First-principles data

## subsurface nitrogen occupying an interstitial position in Mo(111), most favorable subsurface site in the 2.15–4.3 Å depth range for the most weakly adsorbed atom at a coverage of 9.7 N atoms per nm² (5 per supercell), the rest left on the surface
rev-vdW-DF2 results
remark: the layer reconstructs the surface, and other reconstructions may be lower
z(N) − z(top atoms of clean surface): -3.33 Å
distance between N and the closest Mo atom: 2.02 Å
nearest-neighbor N–N distance between this atom and the rest of the layer: 3.40 Å
partial charge on N from Bader analysis: -1.41 e